crystal	space group	functional	calculated smallest valence-to-conduction band gap at the same k-point [eV]
Sr2HfSnO6	#12	DFT (LDA)	4.338